Simulation summary

We ran DFT-r2SCAN on LiScP2O7 [P21] (at 600 K) and found that its cubic anharmonic force as a percentage of the harmonic force at classical thermal displacements is 19, its four-phonon scattering as a percentage of all scattering of heat-carrying phonons is 31 and its coherence contribution to lattice thermal conductivity in percent is 36.
When Cu₂GaAlSe₂S₂ [C2] (at a temperature of 300 K) is calculated with DFT-r2SCAN, the cubic anharmonic force as a percentage of the harmonic force at classical thermal displacements is 21, the four-phonon scattering as a percentage of all scattering of heat-carrying phonons is 13 and the coherence contribution to lattice thermal conductivity in percent is 2.
We ran DFT-r2SCAN on Mn₇Pd₉ [I4/mmm] (at a temperature of 300 K) and found that its cubic anharmonic force as a percentage of the harmonic force at classical thermal displacements is 18 and its four-phonon scattering as a percentage of all scattering of heat-carrying phonons is 7.
When Cs₂Sn(IO₃)₆ [R-3] (at a temperature of 600 K) is calculated with DFT-r2SCAN, the cubic anharmonic force as a percentage of the harmonic force at classical thermal displacements is 23, the four-phonon scattering as a percentage of all scattering of heat-carrying phonons is 24 and the coherence contribution to lattice thermal conductivity in percent is 56.
We ran DFT-r2SCAN on CaMgSn [P4/nmm] (at a temperature of 600 K) and found that its cubic anharmonic force as a percentage of the harmonic force at classical thermal displacements is 26, its four-phonon scattering as a percentage of all scattering of heat-carrying phonons is 13 and its coherence contribution to lattice thermal conductivity in percent is 4.
When Ca₂BiGaO₆ [P2₁/c] (at a temperature of 600 K) is calculated with DFT-r2SCAN, the cubic anharmonic force as a percentage of the harmonic force at classical thermal displacements is 24, the four-phonon scattering as a percentage of all scattering of heat-carrying phonons is 16 and the coherence contribution to lattice thermal conductivity in percent is 34.
When stannite-type Cu₂CoSiS₄ (at a temperature of 600 K) is calculated with DFT-r2SCAN, the cubic anharmonic force as a percentage of the harmonic force at classical thermal displacements is 27, the four-phonon scattering as a percentage of all scattering of heat-carrying phonons is 23 and the coherence contribution to lattice thermal conductivity in percent is 5.
When MgIn₄SnSe₈ [R3m] (at a temperature of 300 K) is calculated with r²SCAN+rVV10, the cubic anharmonic force as a percentage of the harmonic force at classical thermal displacements is 23, the four-phonon scattering as a percentage of all scattering of heat-carrying phonons is 11 and the coherence contribution to lattice thermal conductivity in percent is 15.
We ran DFT-r2SCAN on GaRhO3 [R-3] (at 600 K) and found that its cubic anharmonic force as a percentage of the harmonic force at classical thermal displacements is 19, its four-phonon scattering as a percentage of all scattering of heat-carrying phonons is 8 and its coherence contribution to lattice thermal conductivity in percent is 6.
We ran DFT-r2SCAN on BaDy₂O₄ [Pnma] (at a temperature of 300 K) and found that its cubic anharmonic force as a percentage of the harmonic force at classical thermal displacements is 15, its four-phonon scattering as a percentage of all scattering of heat-carrying phonons is 5 and its coherence contribution to lattice thermal conductivity in percent is 7.
When La₃AgSnSe₇ [P6₃] (at a temperature of 600 K) is calculated with r²SCAN+rVV10, the cubic anharmonic force as a percentage of the harmonic force at classical thermal displacements is 27, the four-phonon scattering as a percentage of all scattering of heat-carrying phonons is 13 and the coherence contribution to lattice thermal conductivity in percent is 30.
When NiAu₂GaO₆ [C2/c] (at a temperature of 300 K) is calculated with r²SCAN+U, the cubic anharmonic force as a percentage of the harmonic force at classical thermal displacements is 13, the four-phonon scattering as a percentage of all scattering of heat-carrying phonons is 4 and the coherence contribution to lattice thermal conductivity in percent is 2.
We ran r²SCAN+U on ZnVSiO₅ [P-1] (at a temperature of 600 K) and found that its cubic anharmonic force as a percentage of the harmonic force at classical thermal displacements is 21, its four-phonon scattering as a percentage of all scattering of heat-carrying phonons is 19 and its coherence contribution to lattice thermal conductivity in percent is 35.
We ran DFT-r2SCAN on Ni₄B₃ [Pnma] (at a temperature of 300 K) and found that its cubic anharmonic force as a percentage of the harmonic force at classical thermal displacements is 17, its four-phonon scattering as a percentage of all scattering of heat-carrying phonons is 6 and its coherence contribution to lattice thermal conductivity in percent is 6.
We ran DFT-r2SCAN on Ba₃Sc₄O₉ [R-3] (at a temperature of 300 K) and found that its cubic anharmonic force as a percentage of the harmonic force at classical thermal displacements is 13, its four-phonon scattering as a percentage of all scattering of heat-carrying phonons is 13 and its coherence contribution to lattice thermal conductivity in percent is 26.
When Ba₂Fe₂OS₂F₂ [I4/mmm] (at a temperature of 300 K) is calculated with DFT-r2SCAN, the cubic anharmonic force as a percentage of the harmonic force at classical thermal displacements is 20, the four-phonon scattering as a percentage of all scattering of heat-carrying phonons is 12 and the coherence contribution to lattice thermal conductivity in percent is 7.
We ran DFT-r2SCAN on Ba₂Si [Pnma] (at a temperature of 600 K) and found that its cubic anharmonic force as a percentage of the harmonic force at classical thermal displacements is 29, its four-phonon scattering as a percentage of all scattering of heat-carrying phonons is 18 and its coherence contribution to lattice thermal conductivity in percent is 24.
When TiP₂O₆F₂ [P-3] (at a temperature of 300 K) is calculated with r²SCAN+rVV10, the cubic anharmonic force as a percentage of the harmonic force at classical thermal displacements is 13, the four-phonon scattering as a percentage of all scattering of heat-carrying phonons is 22 and the coherence contribution to lattice thermal conductivity in percent is 9.
We ran DFT-r2SCAN on Mo3Se4 [R-3] (at 600 K) and found that its cubic anharmonic force as a percentage of the harmonic force at classical thermal displacements is 26, its four-phonon scattering as a percentage of all scattering of heat-carrying phonons is 5 and its coherence contribution to lattice thermal conductivity in percent is 9.
When ScIn₂CrO₆ [R3] (at a temperature of 600 K) is calculated with r²SCAN+U, the cubic anharmonic force as a percentage of the harmonic force at classical thermal displacements is 21, the four-phonon scattering as a percentage of all scattering of heat-carrying phonons is 7 and the coherence contribution to lattice thermal conductivity in percent is 9.
We ran r²SCAN+U on BiFeSbO₆ [P312] (at a temperature of 600 K) and found that its cubic anharmonic force as a percentage of the harmonic force at classical thermal displacements is 23, its four-phonon scattering as a percentage of all scattering of heat-carrying phonons is 8 and its coherence contribution to lattice thermal conductivity in percent is 14.
When Ba₃LaYS₆ [R-3c] (at a temperature of 300 K) is calculated with r²SCAN+rVV10, the cubic anharmonic force as a percentage of the harmonic force at classical thermal displacements is 16, the four-phonon scattering as a percentage of all scattering of heat-carrying phonons is 6 and the coherence contribution to lattice thermal conductivity in percent is 13.
When Cu2Mn3O8 [C2/m] (at 300 K) is calculated with r²SCAN+U, the cubic anharmonic force as a percentage of the harmonic force at classical thermal displacements is 14, the four-phonon scattering as a percentage of all scattering of heat-carrying phonons is 4 and the coherence contribution to lattice thermal conductivity in percent is 2.
When six-layer hexagonal BaRuO₃ (at a temperature of 600 K) is calculated with DFT-r2SCAN, the cubic anharmonic force as a percentage of the harmonic force at classical thermal displacements is 26, the four-phonon scattering as a percentage of all scattering of heat-carrying phonons is 24 and the coherence contribution to lattice thermal conductivity in percent is 36.
When Sr2FePdO6 [R-3] (at 300 K) is calculated with r²SCAN+U (remark: These force constants put the top of the spectrum at 605 cm⁻¹, where frozen waves give 657, so the fit is doubtful), the cubic anharmonic force as a percentage of the harmonic force at classical thermal displacements is 20, the four-phonon scattering as a percentage of all scattering of heat-carrying phonons is 21 and the coherence contribution to lattice thermal conductivity in percent is 35.
When ordered MgTe₀.₂Se₀.₈ [I-4m2] (at a temperature of 300 K) is calculated with r²SCAN+rVV10, the cubic anharmonic force as a percentage of the harmonic force at classical thermal displacements is 22, the four-phonon scattering as a percentage of all scattering of heat-carrying phonons is 17 and the coherence contribution to lattice thermal conductivity in percent is 1.
We ran r²SCAN+U on MnCrSnO₆ [P4₂nm] (at a temperature of 300 K) and found that its cubic anharmonic force as a percentage of the harmonic force at classical thermal displacements is 13, its four-phonon scattering as a percentage of all scattering of heat-carrying phonons is 2 and its coherence contribution to lattice thermal conductivity in percent is 3.
When TaIr₇ [Fm-3m] (at a temperature of 600 K) is calculated with DFT-r2SCAN, the cubic anharmonic force as a percentage of the harmonic force at classical thermal displacements is 19 and the four-phonon scattering as a percentage of all scattering of heat-carrying phonons is 38.
When CaMg₂Ga₂N₄ [Cm] (at a temperature of 600 K) is calculated with DFT-r2SCAN, the cubic anharmonic force as a percentage of the harmonic force at classical thermal displacements is 23, the four-phonon scattering as a percentage of all scattering of heat-carrying phonons is 10 and the coherence contribution to lattice thermal conductivity in percent is 10.
When Ca2Sb2O7 [Fd-3m] (at 300 K) is calculated with DFT-r2SCAN, the cubic anharmonic force as a percentage of the harmonic force at classical thermal displacements is 14, the four-phonon scattering as a percentage of all scattering of heat-carrying phonons is 6 and the coherence contribution to lattice thermal conductivity in percent is 4.
When BaCaZnBi₂ [Cmc2₁] (at a temperature of 600 K) is calculated with r²SCAN+rVV10, the cubic anharmonic force as a percentage of the harmonic force at classical thermal displacements is 30, the four-phonon scattering as a percentage of all scattering of heat-carrying phonons is 16 and the coherence contribution to lattice thermal conductivity in percent is 15.
When Ba₄MgSi₂N₆ [Fddd] (at a temperature of 600 K) is calculated with DFT-r2SCAN, the cubic anharmonic force as a percentage of the harmonic force at classical thermal displacements is 21, the four-phonon scattering as a percentage of all scattering of heat-carrying phonons is 19 and the coherence contribution to lattice thermal conductivity in percent is 25.